First-principles data

At the PBEsol on HSE06 geometries level, the Ga_Hf defect in ZrHfO4 in Pc (polar orthorhombic phase, Hf and Zr in alternate (001) planes, charge +1, spin 1, about C1 symmetry, nucleus: Zr with 7 O at 2.02 to 2.35 Å, 2.35 Å from the atom with the most spin) (remark: a lower, rearranged state exists) shows a ⁹¹Zr quadrupole coupling constant CQ of -37.5 MHz and a net spin within the atom's Voronoi cell of -0.010 electrons.
At the PBEsol on HSE06 geometries level, the V_Zr defect in monoclinic ZrO2 (charge -3, spin 1/2, about C1 symmetry, nucleus: Zr with 7 O at 2.06 to 2.28 Å, 4.08 Å from the atom with the most spin) (remark: this charge is never the stable one) shows a ⁹¹Zr quadrupole coupling constant CQ of -22.4 MHz and a net spin within the atom's Voronoi cell of 0.009 electrons.